DFT results

1. lithium strontium silver nitride LiSr2AgN2 (P42/mnm, no. 136): r2SCAN meta-GGA crystallographic density Dx 4.72 g cm⁻³, energy relative to competing phases 17 meV atom⁻¹, E_coh per atom 3.46 eV per atom
2. V4O3(PO4)2 (P-1): r²SCAN+rVV10 max. atomic moment 1.55 Bohr magnetons, magnetisation μ0M 0.00 T, E(lowest non-FM order) − E(FM) -1 meV per magnetic atom
3. AmCmO3 (P3m1, no. 156): r2SCAN meta-GGA mean atomic volume 14.9 Å³ per atom
4. elpasolite K2LiScF6 (Fm-3m): HSE06 hybrid DFT computed bandgap 9.48 eV
5. vanadium iron boride VFe2B2 (Pmma, no. 51): r2SCAN meta-GGA (remark: the magnetic order is undecided) max. atomic moment 2.83 Bohr magnetons, magnetisation μ0M 1.25 T, abs(P(EF)) 4 %, E(lowest non-FM order) − E(FM) 1 meV per magnetic atom
6. Th3ON2Te3 (I4/mmm, no. 139): r²SCAN+rVV10 mean atomic volume 23.0 Å³ per atom
7. thallium lead telluride Tl2PbTe2 (R-3m, no. 166): r²SCAN+rVV10 crystallographic density Dx 8.28 g cm⁻³, energy relative to competing phases 50 meV atom⁻¹, E_coh per atom 2.93 eV per atom
8. Zr3Nb2Si3C (P63/mcm, no. 193): r2SCAN meta-GGA enthalpy of formation -0.94 eV per atom
9. hafnium tantalum nitride Hf4Ta3N8 (R3m, no. 160), non-spin-polarized: r2SCAN meta-GGA crystallographic density Dx 12.99 g cm⁻³, E_coh per atom 7.39 eV per atom, electronic density of states at the Fermi level N(EF) 0.239 per eV per atom
10. cesium iron vanadium oxide CsFeVO4 (I-4, no. 82): DFT (PBE) enthalpy of formation -2.00 eV per atom
11. intermetallic Mn2PtAl2 (C2/m, no. 12): r²SCAN+rVV10 enthalpy of formation -0.53 eV per atom
12. sodium niobium selenide Na3NbSe4 (Pmn21, no. 31): DFT (PBE) computed direct band gap 1.72 eV
13. intermetallic CrBe3 (P63/mmc, no. 194): r2SCAN meta-GGA max. atomic moment 1.99 Bohr magnetons, magnetisation μ0M 0.00 T, abs(P(EF)) 0.0 %, E(lowest non-FM order) − E(FM) -98 meV per magnetic atom
14. FeOF (I41md): a study of an altermagnet's splitting in HSE06 (with r²SCAN's k-mesh correction) (remark: from a coarse k-mesh) average altermagnetic spin splitting (HSE06) 0.104 eV
15. lithium manganese cobalt phosphide Li3Mn2CoP3 (P4/nmm, no. 129): r2SCAN meta-GGA enthalpy of formation -0.68 eV per atom
16. intermetallic ZrPtGa (Pnma, no. 62): DFT (PBE) shear modulus μ 48.9 GPa, tensile modulus 132 GPa